## low-density amorphous structure of InGaZnO$_{4}$ at 5.53 grams per cubic centimetre, O atom (neighbours In at 2.11 Å (which has 6 O), In at 2.16 Å (6 O), In at 2.17 Å (6 O), In at 2.21 Å (6 O)), defect-free, quenched sample 6, 1 eV broadening, energy scale calibrated to ZnO's measured peak
r²SCAN with half a core hole results
remark: not checked against measurements; a learned potential made the glass
O K-edge σ$_{abs}$ at peak 1 of 2: 1.03 Mb
O K-edge XAS peak cross-section (peak 2 of 2): 1.01 Mb

## zinc and zirconium co-doped AlN, hexagonal BN-like polymorph with planarity enforced, 16.7% and 16.7% of cation sites respectively, clamped to the wurtzite phase's (0001) plane at +2% biaxial strain, one quasi-random Al32Zn8Zr8N48 cell
r²SCAN+rVV10 results
effective coordination number around Al: 3.7
mean bond length at Al sites: 1.887 Å
effective coordination number around Zn: 3.7
mean bond length at Zn sites: 1.998 Å
effective coordination number around Zr: 4.4
mean bond length at Zr sites: 2.068 Å

## Ru(0001), with a quarter layer of O in hcp hollows (2×2), band of the skeletal bend at CH bonded to two C and Pt (mixed with the symmetric Pt-C stretch of CH3 bonded to Pt; the higher in wavenumber of 2 such; one mode per cell) at the reacting site after the step Pt(MeCp)Me3 → Pt(MeCp)Me2* + Me*, 1.0 nm² cell
r²SCAN+rVV10 results
remark: the product may have lower forms
portion of the band attributable to the stated motion: 62 %

## unsupported (011) nanosheet comprising 8 cationic layers of orthorhombic Pca21-Hf$_{0.5}$Zr$_{0.5}$O$_{2}$, polar axis c, Hf and Zr in alternate planes, with 1 × (O²⁻ added on the positive face and O²⁻ taken off on the negative face) per 37 Å² cell
one-shot HSE06 on r²SCAN+rVV10 orbitals and geometries results
remark: not checked against measurements; includes the effect of the field from its faces' net charge; the bare film is only metastable; it may have no barrier to the lower form; only metastable
energy of the modified slab minus that of the bare slab, per pair of charges added to the faces: 0.205 eV

## Si$_{0.5}$Ge$_{0.5}$(100)-p(2×2) (clean, asymmetric-dimer model), Cl atom (in ClH2Si; bonded to Si) of reacted SiH2Cl2 (split into ClH2Si (on Ge) and Cl (on Si)), coverage 0.82 per nm²
PBEsol ΔSCF on r²SCAN+rVV10 geometries results
remark: not checked against measurements; one random arrangement of the alloy; other products may be lower
E$_{B}$(Cl 2p3/2) − E$_{B}$(Cl 2p3/2, Cl bonded to Si in SiH$_{2}$Cl$_{2}$ gas): -1.98 eV

## Mo(110) with no preadsorbed species, band of the C-H stretch of CH2 bonded to C and two Mo (the lower in wavenumber of 2 such; one mode per cell) at the reacting site after the step Et* → CH2=CH2* + H* (earlier: Et is adsorbed alone), 1.1 nm² cell
rev-vdW-DF2 results
remark: such values missed their lab check in r2SCAN+rVV10; the product may have lower forms
harmonic frequency ω: 2589 cm^-1

## SiCl$_{4}$* → SiCl$_{3}$* + Cl* on Si-terminated TaSi$_{2}$(10$\bar{1}$2) with 11.8 Si/nm² preadsorbed, 1.53 nm² cell
harmonic transition-state theory on rev-vdW-DF2 results
remark: this method missed its lab check on clean surfaces' barriers; DFT didn't follow the whole path; may be too fast, as any rise to the separated fragments isn't counted
lg(k$_{fwd}$/s⁻¹) at 200 °C: 6.6
lg(k$_{fwd}$/s⁻¹) at 300 °C: 7.5
lg(k$_{fwd}$/s⁻¹) at 400 °C: 8.2
log10 of the reaction probability per gas-surface collision at 300 °C: -4.3

## o-HfO$_{2}$ (#29), Zr-for-Hf substitution, charge -1, spin 1/2, about C1 symmetry, nucleus: Hf with 7 O at 2.05 to 2.23 Å, 3.39 Å from the atom with the most spin
r²SCAN on HSE06 geometries results
remark: hardly checked against measurements for such a metal; the electron may be partly the host's own; the isotropic part lacks core polarization
A$_{iso}$(¹⁷⁷Hf): -8.76 MHz
dipolar ¹⁷⁷Hf hyperfine coupling constant T (A∥ = a$_{iso}$ + 2T): 0.81 MHz

## a-SiO$_{2}$ with 4.1 F atoms/nm², etch step (*O)SiF3 + FNO(g) → *ONO + SiF4(g) (FNO breaking the last Si-O back bond; once the site has reacted with 2 HF), at the Si that starts bonded to F at 1.56, F at 1.57, F at 1.57 and O at 1.60 Å, whose 1.60 Å bond breaks, 1.45 nm² cell
HSE06-D3(BJ)//r²SCAN+rVV10 results
remark: not checked against measurements; a better way to the gas may need less; one patch of a glass that a learned potential made; one site of one small amorphous model; the surface is metastable, as it has a lower form
desorption energy of the gas-phase product: 0.09 eV

## the gas-phase ion-pair formation e⁻ + MnCp(CO)2(N2) → MnCp(CO)(N2)⁻ + CO⁺ + e⁻
B2GP-PLYP-D3(BJ)//ωB97X-D3(BJ) results
remark: not checked against measurements; the double hybrid and the other functionals disagree
thermodynamic energy threshold E$_{thr}$ at 0 K: 16.62 eV

## one Sc atom on free-standing monolayer 1T-PtSe2 with two Se vacancies, one in each face and as close as they can be, where it lands, in a periodic sheet of 46 atoms
HSE06+rVV10 on r²SCAN+rVV10 geometries results
E$_{HOMO}$ vs. vacuum level on the side with the atom: -5.43 eV
E$_{LUMO}$ − E$_{vac}$ (atom side): -4.96 eV

## silicon dangling bond with two Si neighbors and one O neighbor, near the interface between Si(001) and HfO$_{2}$, 0.6 Å into the Si from interface 2, the lower (001) face of Si against HfO2, total charge 0, reaction: Si• + H2O → Si-OH + H
HISS results
remark: one path at one site in one model; the released atom ends up bonded, not free; an end point may not be fully relaxed; more than one step, with one saddle converged; not checked against measurements
back-reaction barrier, E$_{b}$,rev: 1.51 eV

## diffusion of Cu through the fcc Au lattice
RPBE results
remark: the same calculation in r2SCAN missed its lab check
energy of substitutional Cu above the most favourable Cu configuration there: 0.00 eV
energy of the Cu_Au–V_Au pair relative to the most stable Cu state there: 0.30 eV

## metal–insulator–metal stack of o-Hf$_{0.5}$Zr$_{0.5}$O$_{2}$ with W(001) as both electrodes, W atom (bonded to 1 O at 2.09 Å, 6 W at 2.50 to 3.14 Å and 1 La at 3.41 Å; bonded to the added La; in the electrode's outer plane that the polarization points towards) at La on Hf's site (2.4 Å into the orthorhombic Hf0.5Zr0.5O2 from the electrode's outer plane that the polarization points towards) in a stack
PBEsol ΔSCF on r²SCAN geometries results
remark: atoms' shifts narrowly missed their lab check; one small model of the interface
ΔE$_{B}$(W 4f) relative to the same atom in the defect-free system: -0.18 eV
W 4f core-level shift in the initial-state approximation, with respect to the same atom in the absence of the defect: -0.17 eV
final-state contribution to the W 4f core-level shift relative to the same atom without the defect: -0.01 eV

## polar orthorhombic (Pca21) Hf0.5Zr0.5O2 with Mg on 6.25% of the cation sites and compensating vacancies on 3.12% of the O sites, clamped to the polar phase's (001) plane at -2% biaxial strain, in its own lowest orientation, one quasi-random Hf15Zr15Mg2O62 cell
HSE06 on r²SCAN+rVV10 geometries results
remark: not checked against measurements
energy relative to the polar orthorhombic Pca2_1 film: -29.0 meV per formula unit

## TiN(100) (clean surface), surface Ti atom (bonded to 5 N, and to C of the adsorbate; level with the adsorbate-free surface's top heavy atom; one of 2 alike) beside reacted NiCp2 (split into C5H5Ni (on N) and C5H5 (on Ti)), coverage 0.86 per nm²
PBEsol ΔSCF on r²SCAN+rVV10 geometries results
remark: its lab check passed, but had no case like this; its calibration, in a metal, may not carry over; other products may be lower
Ti 2p3/2 binding energy (referenced to the Fermi level, calibrated to one measured line): 454.93 eV

## O1 Zn1, Rh-for-Zn substitution, charge +1, spin 1, about C3v symmetry, nucleus: Zn with 4 O at 1.94 to 2.01 Å, 2.99 Å from the atom with the most spin, mean of 3 alike
DD-PBE0 on HSE06 geometries results
⁶⁷Zn quadrupolar coupling constant C$_{Q}$: 20.7 MHz
Voronoi atomic spin population ρ: -0.001 electrons

## hydroxylated α-Al2O3(0001), with 15.3 bridging OH per nm², then modified (OH replaced by Cl: 0.7 per nm²), recoil ejection of Cl from the surface, kick along the outward normal to the Cl atom, which has 1 Cl-Al bond to the surface and is outermost, 1.37 nm² cell at 0 K
r²SCAN+rVV10 on r²SCAN geometries results
remark: not checked against measurements
single-point removal energy of neutral Cl with no geometry optimization: 5.44 eV

## hexafluoroacetylacetone (enol) adsorbed on fluorinated rutile SnO2(110), with 4.7 terminal F and 4.7 bridging F per nm², coverage 0.78 per nm², intact
r²SCAN+rVV10 results
remark: not checked against measurements; the gap nearly closes, so it's sensitive to the cell and method; depends on the slab's thickness
ΔE$_{ads}$ (negative means binding): -0.70 eV

## single Ti atom on unsupported pristine trigonal-prismatic (1H) monolayer WSe$_{2}$ at 2% equibiaxial tensile strain
RPBE on r²SCAN+rVV10 geometries results
remark: not checked against measurements; assumes that the spin changes freely; at its deepest site the atom has taken the place of one W, which it pushed off
penetration barrier through the sheet from the most stable site: 1.41 eV

## one He atom on free-standing monolayer 1H-MoSe2 with O in place of one Se of the upper face
HSE06-D3(BJ) on r²SCAN+rVV10 geometries results
remark: r2SCAN+rVV10 missed its lab check on the few such cases measured
E$_{ads}$ in the upper-side physisorption well (negative = bound): -0.034 eV

## an extra Rh atom in silicon-rich hydrogenated amorphous silicon nitride (SiN:H) with 13% H, charge 0, mean over cells' lowest sites
r²SCAN results
remark: not checked against measurements; the glass is a bond-switching model
formation energy in the Rh-rich limit (bulk Rh reference): 0.54 eV
solution energy referenced to the isolated Rh atom: -4.86 eV

## metal-insulator-metal stack (amorphous SiO$_{2}$, TiN(001) electrodes, O excess of 1.7 atoms/nm²), O atom (bonded to 1 Si at 1.62 Å and 1 La at 2.20 Å with an angle of 149°; bonded to the added La; 3.7 Å into the amorphous SiO2 from the electrode's outer plane) at La on Si's site (2.9 Å into the amorphous SiO2 from the electrode's outer plane) in a stack
r²SCAN results
remark: one small model of the interface; atoms move off their sites
Bader charge on O in the ground state: -1.50 e
core-hole-induced increase in on-site electron occupation for bands within about 1 eV of E$_{F}$: 0.00

## MFM capacitor of tetragonal (P4mm) PbZr$_{0.5}$Ti$_{0.5}$O$_{3}$ (001) with its Co-terminated CoAl(001) top and bottom electrodes shorted, 17 cation planes thick, ending in PbO, ordered alloy, CsCl-type CoAl strained to fit the film, abrupt single-domain model
r²SCAN+rVV10 results
remark: not checked against measurements; sensitive to spin
out-of-plane E-field in the film (negative if depolarizing): -2.1 MV/cm

## silver interstitial in amorphous Ga$_{2}$O$_{3}$, charge +1, mean over cells
DD-PBE0 on r²SCAN geometries results
remark: not checked against measurements; a learned potential made the glass; a lower path may be missing
effective migration barrier over 10 Å, measured from the lowest site: 3.06 eV

## Ti-doped ZnO (P63mc, 1.39% of Zn sites substituted, 5.9×10²⁰ cm⁻³), periodic array of neutral dopants, at the undoped r2SCAN lattice, no spin-orbit coupling
TASK on r²SCAN geometries results
remark: not checked against measurements
average energy of the next-to-lowest Ti d-derived level within the conduction band, referenced to the valence-band maximum: 3.33 eV
onset of the second-lowest Ti d-derived conduction-band level above the VBM: 3.32 eV
upper edge of the second-lowest titanium d level in the conduction band above the valence-band maximum: 3.39 eV
electron filling of the second-lowest Ti d-derived level in the conduction band: 2 %
Ti site projection of the second Ti d-derived level from the bottom of those in the conduction band: 79 %

## one Sn atom on free-standing monolayer 1H-WSe2 with two neighbouring empty Se columns, where it lands
r²SCAN+rVV10 results
remark: this method missed its lab check
d$_{⊥}$ from the sheet mid-plane: 2.36 Å

## Al1 N1, Hf–Mg complex (Hf$_\text{Al}$–Mg$_\text{Al}$), charge +1, spin 1/2, about Cs symmetry, nucleus: Mg with 4 N at 1.99 to 2.18 Å, part of the defect, 2.18 Å from the atom with the most spin
HSE06 results
²⁵Mg quadrupolar coupling constant C$_{Q}$: 19.1 MHz
EFG asymmetry parameter η: 0.31
Voronoi atomic spin population ρ: 0.028 electrons
PAW-sphere s spin population of the atom: -0.003 electrons
local p-channel spin population (PAW-sphere projection): 0.008 electrons
integrated d spin density inside the atomic PAW sphere: 0.005 electrons

## an N vacancy near the interface of amorphous Al2O3 on amorphous Si3N4, 4.1 Å into the amorphous Si3N4 from interface 2, at a site bonded to 2 Si
HSE06 results
remark: one site in one model; this method missed its lab check; includes rebonding
vertical defect level above the valence band edge of amorphous Si$_{3}$N$_{4}$, charge state 0 to +1: 0.88 eV
relaxation energy after the vertical transition from charge 0 to +1: 2.05 eV
mass-weighted distortion ΔQ (+1/0): 12.0 amu^½ Å

## As1 Ga1, S–vacancy complex (S$_\text{As}$–V$_\text{Ga}$), charge 0, C3v symmetry, local vibrational mode: the only one, 2-fold degenerate
PBEsol at r²SCAN's lattice results
remark: the ground state's spin is unsure; another spin is lower in r2SCAN; may lie within the host's longitudinal optical band
harmonic wavenumber for a supercell of 64 lattice sites with single-k-point sampling: 289 cm^-1

## gallium zinc oxide (amorphous, 1 Ga per 5 Zn), nearest metal to an H on metal at an O vacancy holding one H (charge -1; with two electrons trapped on metals)
LAK ΔSCF on r²SCAN geometries results
remark: not checked against measurements; a learned potential made the glass; without the cell's charged background, about 0.2 eV higher per unit of positive charge; some sites may ionize in a larger cell; some sites aren't minima in HSE06; most sites are probably less stable than at charge +1
Zn 2p binding energy minus its mean value in the defect-free film (averaged over 19 Zn sites): 0.07 eV
lowest Zn 2p binding energy shift among 19 Zn sites with respect to the Zn average in the defect-free film: -0.43 eV
highest zinc 2p binding-energy shift among the 19 sites occupied by zinc, with that element's mean in the defect-free film taken as zero: 0.46 eV
mean Zn 2p binding-energy shift of the 4 sites coordinated by 2 O and 1 H, referenced to the mean for Zn in the defect-free film: 0.21 eV
mean Zn 2p binding-energy shift of the 14 sites coordinated by 3 O and 1 H, referenced to the mean for Zn in the defect-free film: 0.03 eV

## Cl_S-doped cubic ZnS (F-43m) at 1.56% S-site occupancy (4.0×10^20 cm^-3), periodic array of neutral dopants, at the undoped r2SCAN lattice, no spin-orbit coupling
r²SCAN results
remark: the same calculation in HSE06 missed its lab check
Fermi level relative to the valence band maximum: 3.389 eV
optical band gap widening: 0.747 eV
electron optical effective mass: 0.367 m_e
unscreened plasma frequency: 1.22 eV